Calculated properties

r2SCAN+SOC predicts that LiAgZnIn intermetallic (F-43m, No. 216) (on the lattice of PdAgZnIn) has a density of states within about 0.2 eV of the Fermi level of 0.234 states/eV per atom and a mean Fermi velocity of 12.99 10⁵ m/s.

LDA gives the calcium oxide CaO (Pm-3m, No. 221) a formation energy of -2.9 eV/atom. In the lab, CaO (cubic, Fm-3m) shows a formation enthalpy of -634.9 kJ/mol, or -3.29 eV/atom (298 K).

HSE06 gives PtPd2Tl intermetallic (C2/m, No. 12) a volume of 17 Å³/atom.

PBEsol predicts that the barium zinc copper phosphide Ba2ZnCuP2 (P-6m2, No. 187) has a magnetic moment of 0.0 μB/atom.

MACE-MPA-0 (machine-learned potential) predicts that CsNa2Bi (Pmmn) (-1.5% uniaxial strain along [010]) has an energy relative to the unstrained cell of 0.304 meV/atom and a uniaxial stress, positive in tension of -0.168 GPa.

r2SCAN gives Al2GeS (I-42d, No. 122) a formation energy of -0.5 eV/atom.

PBEsol predicts that TiPdCuGa intermetallic (F-43m, No. 216) (remark: without LO-TO splitting) has a highest zone-center phonon of 229 cm-1.

PBEsol predicts that Y2Ni4Ge2SbAs (Amm2) has a mean distance from Sb to its 5 nearest neighbours of 2.524 Å.

r2SCAN gives epsilon-InAu3 (-1% uniaxial strain along [001]) a lowest optical phonon at the zone centre (negative if imaginary) of 43.20 cm⁻¹.

PBEsol gives the calcium zirconium selenide Ca6ZrSe8 (Fm-3m, No. 225) a hole mass (harmonic mean over directions) of 0.462 m_e, a shear modulus (Hill average) of 29.97 GPa, a Young's modulus (Hill average) of 73.76 GPa, an elastic constant C11 of 101.5 GPa and an elastic constant C12 of 17.73 GPa.

MACE-MPA-0 (machine-learned potential) predicts that the cesium beryllium arsenide Cs4BeAs2 (R-3m, No. 166) has a volume of 43 Å³/atom.

r2SCAN predicts that Cs5H3F2 (C2/m, No. 12) (-1.2% biaxial strain in the (001) plane) (remark: without LO-TO splitting) has a highest zone-center phonon of 680 cm-1.

PET-OMAD-S (machine-learned potential) predicts that W2IrRh intermetallic (P4/mmm, No. 123) (remark: without LO-TO splitting) has a highest zone-center phonon of 192 cm-1.

PBEsol predicts that the calcium sulfide CaS2 (I4/mcm, No. 140) has an elastic constant C13 of 26.08 GPa, an elastic constant C33 of 107.2 GPa, an elastic constant C44 of 34.81 GPa, a Poisson's ratio (Hill average) of 0.241, a longitudinal speed of sound in a polycrystal of 6.279 km/s and a transverse speed of sound in a polycrystal of 3.667 km/s.

PET-OMAD-S (machine-learned potential) predicts that Al3PAs2 (P3m1, No. 156) (-1% uniaxial strain along [1-100]) has a volume of 22 Å³/atom.

GLLB-SC predicts that Sc3InN4 (I4/mmm) (at 3 GPa) has a calculated band gap of 1.9 eV.